{"formula": "Al4C2SeS", "sg": "No. 82", "case": "Zn incorporated on the Al sublattice", "xc": "the study of a defect (r²SCAN, against HSE06's band edges)", "defect's formation energy in mid-gap, under the growth that favours it [eV]": 2.05, "defect's formation energy in mid-gap on its cheapest site, under the growth that favours it [eV]": 2.05}
{"formula": "KCr3S5", "sg": "No. 12", "xc": "a learned potential, on slabs that it relaxed and DFT didn't", "mean surface energy of the equilibrium shape, from slabs that a learned potential relaxed and DFT didn't [J/m²]": 0.78, "share of the equilibrium shape on its main form of face, from slabs that a learned potential relaxed and DFT didn't [%]": 29, "flatness of the equilibrium shape, from slabs that a learned potential relaxed and DFT didn't": 1.27, "elongation of the equilibrium shape, from slabs that a learned potential relaxed and DFT didn't": 1.04, "sphericity of the equilibrium shape, from slabs that a learned potential relaxed and DFT didn't": 0.91}
{"formula": "Hf4O(100) surface", "sg": "No. 10", "xc": "r²SCAN+rVV10", "surface energy [J/m2]": 2.2}
{"formula": "cubic cadmium sulfide", "sg": "No. 216", "case": "Na in an interstitial position", "xc": "the study of a defect (r²SCAN, against HSE06's band edges)", "defect's formation energy in mid-gap, under the growth that favours it [eV]": 0.08, "interstitial's formation energy in mid-gap, from its element [eV]": -1.13}
{"formula": "Ce3Pd3Bi4", "sg": "No. 220", "xc": "r²SCAN+rVV10", "volume [Å³/atom]": 25}
{"formula": "FeRhO4", "sg": "No. 65", "xc": "r2SCAN meta-GGA", "formation energy [eV/atom]": -1.1}
{"formula": "BeAl2SiN4", "sg": "No. 7", "xc": "HSE06 hybrid DFT", "calculated band gap [eV]": 6.4}
{"formula": "HoZn16Hf7O32", "sg": "No. 12", "xc": "r²SCANh", "remark": "4f levels left out", "calculated band gap [eV]": 0.0}
{"formula": "ScSeF(010) surface", "sg": "No. 63", "xc": "r2SCAN meta-GGA", "surface energy [J/m2]": 0.3}
{"formula": "BaZrO3", "sg": "I4/mcm", "xc": "r²SCAN+rVV10", "magnetic moment [μB/atom]": 0.0}
{"formula": "double perovskite LiBa2ReO6", "xc": "r2SCAN meta-GGA", "volume [Å³/atom]": 13}
{"formula": "MgWRu2", "sg": "Fm-3m", "xc": "r2SCAN meta-GGA", "shear modulus [GPa]": 127, "Young's modulus [GPa]": 326}